compound & case & functional & nearest-neighbour distance dNN of C (neighbour: Al), charge -1 [Å] & C displacement from the ideal lattice site, charge state -1 [Å] \\
\hline
CuAu-ordered Ga₀.₅Al₀.₅As & C_As defect, an ordered alloy & DD-RSH-CAM & 2.01 & 0.04 \\